rhombohedral La3Pt7Cu2 intermetallic (R-3m) | r2SCAN | calculated band gap with spin-orbit coupling: 0.00 eV
tetragonal LaPd15Bi4 intermetallic (P4/mmm) | r2SCAN | interband ε2 (3 eV): 12 | interband ε2 (5 eV): 8.2
orthorhombic ThCu5In intermetallic (Pnma) | r2SCAN | formation energy: -0.2 eV/atom
rhombohedral barium tungsten oxide (Ba3W2O9) (R-3c) | HSE06 | calculated band gap: 5.0 eV
monoclinic RuO(SO4) (C2/c) | HSE06 | calculated band gap: 2.2 eV
cubic vanadium rhodium nitride (V3RhN) (Pm-3m) | r2SCAN | mean Bader charge (V): 1.15 e | mean Bader charge (Rh): -1.59 e | mean Bader charge (N): -1.86 e
cubic Na3SbS3 (P213) | r2SCAN | bulk modulus: 25 GPa
tetragonal La2MgCSb (P4/mmm) | r2SCAN | permittivity at 633 nm (ε1): 7.8 | permittivity at 633 nm (ε2): 7.6
monoclinic iridium phosphide (IrP2) (P21/c) | r2SCAN | elastic constant (C11): 401 GPa | elastic constant (C12): 87.5 GPa | elastic constant (C13): 100 GPa | elastic constant (C22): 504 GPa | elastic constant (C23): 86.1 GPa | elastic constant (C33): 434 GPa
orthorhombic barium zinc silicide (Ba3Zn3Si2) (Cmcm) | r2SCAN | colour CIELAB (L*): 72 | colour CIELAB (a*): 3 | colour CIELAB (b*): 5 | colour CIELAB (C*): 6
orthorhombic nickel platinum silicide (NiPtSi) (Pnma) | r2SCAN | mean Bader charge (Ni): -0.05 e | mean Bader charge (Pt): -1.19 e | mean Bader charge (Si): 1.25 e
trigonal nickel indium telluride (Ni2InTe3) (P-3m1) | r²SCAN+rVV10 | resistivity times mean free path along worst axis: 35.5 ×10⁻¹⁶ Ω m²
tetragonal NaBaAgGeS4 (I-4) | r2SCAN | hole mass (in the ab plane): 1.1 m_e | hole mass (along c): 1.9 m_e
tetragonal Cs2PtCl4F2 (I4/mmm) | r²SCAN+rVV10 | mean electron effective mass: 0.89 m_e
monoclinic cesium barium protactinium selenide (Cs2BaPaSe4) (P2/m) | r²SCAN+rVV10 shifted to the HSE06 gap | refractive index at long wavelengths: 2.10 | electronic permittivity: 4.43 | refractive index at 589 nm: 2.20 | birefringence at long wavelengths: 0.094 | birefringence at 589 nm: 0.124 | onset of direct absorption at 1 per μm: 2.47 eV
tetragonal RhGaAl4 intermetallic (I41/amd) | r2SCAN | unscreened plasma energy of free electrons: 5.63 eV | least unscreened plasma energy over polarisations: 5.49 eV | lowest plasmon: 16.10 eV | plasmonic quality −ε1/ε2 at 633 nm: 0.01 | sunlight absorbed by an opaque piece: 36 % | daylight through a 10 nm film: 33 %